Simulation summary

Within r²SCAN, NiPb2 (I4/mcm) is found to have a magnetic moment of 0.0 μB/atom. Within r2SCAN+rVV10, Sc6HfZr2N6 (#162) is found to have a density of 5.57 g/cm³, an energy above competing phases of 75 meV/atom, a cohesive energy of 6.59 eV/atom and a states at Fermi level of 0.32 per eV per atom. Within r2SCAN+U, Ca2Co3O8 (#166) (remark: the magnetic order is undecided) is found to have a largest atomic moment of 0.95 μB, a magnetisation of 0.24 T and a lead of parallel spins over the best other order of 0.0 meV per magnetic atom. the (100) Ni3IrN surface (#221) was studied in r²SCAN, where its surface energy equals 1.9 J/m2. Within r²SCAN, Ba3SiO4 (#140) is found to have a shear modulus of 32 GPa and a Young's modulus of 82 GPa. V4Re (I4/m) was studied in r²SCAN, where its magnetic moment equals 0.0 μB/atom. Within r²SCAN, Ta3CN2 (#189) is found to have a calculated band gap of 0.0 eV. Ag2GeS3 (#9) was studied in r2SCAN+rVV10, where its shear modulus equals 17 GPa and its Young's modulus equals 45 GPa. Within r2SCAN+D4, Nb2Sb3S4 (#11) is found to have a density of 5.50 g/cm³, an energy above competing phases of 39 meV/atom and a states at Fermi level of 0.33 per eV per atom. HgIn2SnP4 (#82) was studied in PBEsol, where its magnetic moment equals 0.0 μB/atom. Within r2SCAN+rVV10, the (211) facet of lanthanum sulfide chloride (LaSCl) (#216) is found to have a surface energy of 0.7 J/m2. CaSc3Mg2 (P-6m2) was studied in r2SCAN+rVV10, where its density equals 2.34 g/cm³, its cohesive energy equals 3.00 eV/atom and its states at Fermi level equals 0.812 per eV per atom. Within r2SCAN+U+rVV10, Ag2CuO4 (#88) is found to have a volume of 11 Å³/atom. Fe11Cr(CO3)12 (#2) was studied in r2SCAN+U, where its bulk modulus equals 120 GPa. GaAlSi2Se2 (#166) was studied in r2SCAN+rVV10, where its magnetic moment equals 0.0 μB/atom. Within r2SCAN+rVV10, Be2AlSbTe2 (#44) is found to have a density of 4.74 g/cm³, an energy above competing phases of 52 meV/atom and a cohesive energy of 3.55 eV/atom. Within r2SCAN+rVV10, InTaSe2 (#187) is found to have a magnetic moment of 0.0 μB/atom. Gd2NH3 (#224) was studied in HSE06, where its calculated band gap equals 0.6 eV. Within r²SCAN, Ta5Mo10ZnGe5C12 (#157) is found to have a magnetic moment of 0.0 μB/atom. Within r²SCAN, the (211) LuNi surface (#221) (NSP calculation) is found to have a work function of 3.2 eV. Within r2SCAN, against HSE06's band edges, H in an interstitial position in calcium metatantalate (CaTa2O6) (#26) is found to have a defect's donor level, below the conduction-band bottom of 0.41 eV, a defect's acceptor level, above the valence-band top of 4.12 eV, a defect's deepest level, from the nearer band edge of 0.41 eV and a formation energy of interstitial H⁺ at the valence-band top, from H2 gas of -2.41 eV. Within HSE06, Ba3Ti2O7 (#139) is found to have a calculated least direct gap of 3.42 eV and a calculated band gap with spin-orbit coupling of 3.36 eV. Within HSE06+D3, In2(NH2)S2Cl (Pmmn) is found to have a volume of 17 Å³/atom. Sc2Te2Se (#44) was studied in r2SCAN+rVV10, where its magnetic moment equals 0.0 μB/atom.